Pt2Ga (P63/mmc) by r²SCAN => mean Bader charge (Pt) -0.48 e, mean Bader charge (Ga) 0.96 e
Zn12Ag5La2 (R-3m) by r²SCAN => mean Bader charge (La) 1.45 e, mean Bader charge (Ag) -0.37 e, mean Bader charge (Zn) -0.09 e
Au5Fe (C2/m) by r²SCAN => mean Bader charge (Fe) 0.88 e, mean Bader charge (Au) -0.18 e
Hf2RhPd5 (Pbam) by r²SCAN => mean Bader charge (Hf) 1.82 e, mean Bader charge (Rh) -0.70 e, mean Bader charge (Pd) -0.59 e
MgY2Se (R-3m) by r²SCAN+rVV10 => mean Bader charge (Y) 1.33 e, mean Bader charge (Mg) -1.03 e, mean Bader charge (Se) -1.63 e
AlGa4Cu (I4/mcm) by r²SCAN => mean Bader charge (Cu) -0.71 e, mean Bader charge (Ga) -0.10 e, mean Bader charge (Al) 1.10 e
Ni2Fe (Immm) by r²SCAN => mean Bader charge (Fe) 0.41 e, mean Bader charge (Ni) -0.21 e
SrBa5 (Cmmm) by r²SCAN => mean Bader charge (Ba) 0.11 e, mean Bader charge (Sr) -0.57 e
Al5Rh4V (P4/mmm) by r²SCAN => mean Bader charge (V) 0.05 e, mean Bader charge (Rh) -2.17 e, mean Bader charge (Al) 1.72 e
SnCo5Y12 (Immm) by r²SCAN => mean Bader charge (Co) -2.09 e, mean Bader charge (Sn) -2.39 e
Cr3MnNa3O8 (R-3m) by r²SCAN+U => mean Bader charge (Na) 0.87 e, mean Bader charge (Mn) 1.95 e, mean Bader charge (Cr) 1.84 e, mean Bader charge (O) -1.26 e
Mg2PdGa (P63/mmc) by r²SCAN => mean Bader charge (Mg) 1.50 e, mean Bader charge (Pd) -2.61 e, mean Bader charge (Ga) -0.38 e